Computed values

We ran DD-r2SCANH with spin-orbit coupling on Tl$_2$GaAlTe$_4$ (No. 121) and found that its calculated band gap is 1.08 eV. When VP$_2$O$_7$ (No. 43) is calculated with r2SCAN+U, the calculated band gap is 2.55 eV. When HfMo$_2$O$_8$ (No. 148) is calculated with HSE06, the calculated band gap is 5.22 eV. When La2GaN3 (C2/c) is calculated with DD-r2SCANH with spin-orbit coupling, the calculated band gap is 2.84 eV.